Computed values

- wurtzite AlN, defect pair of O incorporated on the N sublattice and Li incorporated on the Al sublattice, charge 0, spin 1/2, about Cs symmetry, nucleus: N with 3 Al at 1.89 Å and 1 Li at 2.35 Å, with the most spin: r2SCAN on HSE06 geometries quadrupole coupling eQVzz/h of ¹⁴N 4.90 MHz, net spin on the atom (in its Voronoi cell) 0.667 electrons